HSE predicts that ordered Rb0.8K0.2H (space group #166) has a formation energy from the elements of -0.19 eV per atom.
HSE predicts that the (0001) surface plane of corundum-type indium(III) oxide (9.7 Å film) has a calculated minimum vertical band gap of 2.867 eV. When bulk In2O3 (Ia-3) is measured, the optical gap is 3.7 eV.
SCAN+rVV10 gives a 2D form of ordered SnTe0.25S1.75 (space group #156) (2 layers) a cleaving energy of 0.26 J/m2.
r²SCAN gives the (100) surface plane of HfNiGe2 (space group #31) (7.8 Å film) a N(E) within ~0.2 eV of EF of 0.522 states/eV per atom.
HSE predicts that a neutral Pt-site vacancy in LaPtAs (space group #194) (24-atom cell) has a N(E) within ~0.4 eV of EF of 0.241 states/eV per atom.
r2SCAN+rVV10 predicts that a 2D form of GeAs2Te4 (space group #166) (1 layer) has a conduction-band effective mass of 0.06 m0.
HSEsol gives Ti7Nb3 (space group #12) a calculated band gap of 0.00 eV. As measured, Ti7Nb3 (phase not stated) has a band gap of 0 eV (a metal, no gap).
r2SCAN+SOC gives the (100) surface plane of CaAu2Si2 (space group #139) (8.6 Å film) a N(E) within ~0.2 eV of EF of 0.315 states/eV per atom.
GGA-PBEsol gives the (100) surface of Fe3Ni4Ga (space group I4/mmm) (3.5 Å film) an average nearest-neighbor distance of 2.398 Å, a slab thickness d between the centres of the outermost atoms of 2.387 Å and a minimum nearest-neighbour distance of 2.376 Å.
HSE predicts that the (110) surface plane of La4As2TeS (space group #74) (15.3 Å film) has a N(E) within ~0.2 eV of EF of 0.389 states/eV per atom.
HSE predicts that Cu incorporated on the Ni sublattice in TiTaNiAu (space group #99) (1 in 8) has a N(E) within ~0.4 eV of EF of 0.365 states/eV per atom.
PBEsol+SOC gives NbFeGe (space group #62) a N(E) within ~0.4 eV of EF of 0.799 states/eV per atom.
SG4 gives the (010) surface of Ba2CaWO6 (space group C2/m) (11.8 Å film) a valence band maximum below the vacuum level of 4.99 eV.
r²SCAN gives a neutral Al vacancy in Ti2AlC (space group R3m) (64-atom cell) a N(E) within ~0.4 eV of EF of 0.442 states/eV per atom.
r²SCAN predicts that a neutral K-site vacancy in KNaSn2Cl6 (space group #146) (40-atom cell, from the pure elements) (remark: doubtful: it includes the strain energy of another functional's geometry) has a formation enthalpy of 3.99 eV.
HSE gives Mn incorporated on the Ag sublattice (site 1 of 2) in Ag2GaSnSe4 (space group #82) (1 in 10) a N(E) within ~0.4 eV of EF of 0.167 states/eV per atom, a degree of spin polarisation around EF of 48.86 %, a net spin magnetic moment per cell of 3 μ_B and a largest local magnetic moment (spin contribution) of 4.498 μ_B.
GGA-PBEsol predicts that the (010) surface plane of ScAu8Ga2 (space group #2) (9.8 Å film) has a calculated band gap of 0.00 eV.
r2SCAN+rVV10 predicts that Se incorporated on the W sublattice in wolframite-type magnesium tungstate (1 in 8) (remark: doubtful: it includes the strain energy of another functional's geometry) has a substitution energy of 7.59 eV.
SCAN+rVV10 gives KGaSe2 (space group #15) a hole effective mass mh* harmonically averaged over directions of 0.773 m0.
HSE predicts that S incorporated on the O sublattice (site 4 of 4) in MgTi2O4 (space group #160) (1 in 16) (remark: doubtful: the cells may differ in a second way, such as a distortion that only some of them made, so their differences needn't come from the stated change) has a substitution energy of 3.42 eV.
GGA-PBEsol gives Au incorporated on the Mg sublattice in SrMg2H6 (space group #123) (1 in 8) (remark: doubtful: the moment doesn't fit the electron count, so bands are partly filled on this k-mesh) a net spin magnetic moment per cell of 0.778 μ_B and a largest local magnetic moment (spin contribution) of 0.170 μ_B.
HSE predicts that Fe substituting for Cu in CuMnBr6 (space group C2/m) (1 in 4) has a net spin magnetic moment per cell of 21 μ_B and a largest local magnetic moment (spin contribution) of 3.991 μ_B.
v2-sregTM gives the (11-20) surface of TiPt3Si6 (space group P3m1) (3.8 Å film) a calculated band gap of 0.00 eV.
PBEsol+DMFT predicts that LiBa5Nb4O15 (space group #166) has a maximum dynamically screened moment of a d shell in the paramagnetic state of 0.212 μ_B and a largest instantaneous d-shell moment m_inst of 1.413 μ_B.